Computed values

With PET-OMAD-S (machine-learned potential), we obtain for a (010)-oriented TiZr2N2 surface in C2/m (9.2 Å film) a surface energy per unit area of 1.6 J/m2.
Calculations on ScZr5Ru4 in P4/mmm with OFR2 yield a computed VBM–CBM gap of 0.0 eV.
With r2SCAN meta-GGA, we obtain for the (11-20) surface of CoCu3Al6 in P3m1 (6.1 Å film) an average nearest-neighbor distance of 2.419 Å, a film thickness measured between the outermost atomic centers of 4.357 Å and a shortest interatomic distance of 2.316 Å.
Calculations on silicon on the gallium site (site 2 of 4) in Ga4In2P5As in P3m1 (1 in 16) with DFT-LDA (remark: doubtful: it includes the strain energy of another functional's geometry) yield an energy of substitution of 1.2 eV.
With mBEEF, we obtain for the (100) surface of Ba2Ca2SbBiS in I4mm (13.0 Å film) an ionization potential (IP) of 2.9 eV.
Calculations on a (001)-oriented PtNbGe surface in Pnma (15.0 Å film) with r2SCAN meta-GGA yield a surface energy per unit area of 1.9 J/m2.
Calculations on TiTa6W5 in Immm with HSE06 hybrid DFT yield an average DOS within approximately ±0.4 eV of the Fermi level of 0.694 states/eV per atom.
With PBEsol+DMFT, we obtain for YMn2Si2 in I4/mmm a largest paramagnetic-state d-shell local moment at long times of 1.807 μB and an instantaneous d-shell moment (maximum over sites) of 2.535 μB.
Calculations on GaAl3Ca4As4O4 in Cm with HSE06 hybrid DFT yield a mean shortest distance from Al to any other atom of 1.750 Å and a mean shortest distance from Ga to any other atom of 1.864 Å.
Calculations on neutral antisite vanadium on the silicon sublattice in VSr3Si2O8 in P-3m1 (42-atom cell) with HSE06 hybrid DFT yield a computed HOMO-LUMO energy gap ΔE_HL of 1.801 eV, a total spin magnetic moment of the cell of 10 μB and a maximum local spin moment of 2.587 μB.
With SevenNet-0 (machine-learned potential), we obtain for Ga6In6PN9As2 in P3m1 (middle pair) a defect–defect interaction energy (negative if attractive) of -0.861 eV.
Calculations on FeCo6Pd2 in C2/m with EAM (force field) yield a volume per atom of 12 Å^3/atom.
Calculations on a (100)-oriented slab of ZnRuBaP (about 8 Å thick (on the ordered crystal's own axes), with Ni for the outermost Ru) with r2SCAN meta-GGA yield a computed VBM–CBM gap of 0.0 eV.
With revTPSS, we obtain for bismuth on the niobium site (site 1 of 2) in Nb3TaN4 in Imm2 (16.7% Bi) an average DOS within approximately ±0.4 eV of the Fermi level of 0.191 states/eV per atom.
Calculations on a neutral native sodium interstitial in Na2Te3Mo3O16 in C2 (24-atom cell, from the pure elements) with SCAN (remark: doubtful: it includes the strain energy of another functional's geometry) yield a defect formation enthalpy ΔH_f of -1.0 eV.
With r2SCAN meta-GGA, we obtain for Sb substituting for As in Sr2Mn3As2O2 in C2/m (1 in 8) an average DOS within approximately ±0.4 eV of the Fermi level of 0.321 states/eV per atom, a near-E_F spin polarization of -9.42 %, a total spin magnetic moment of the cell of 54.67 μB and a maximum local spin moment of 4.265 μB.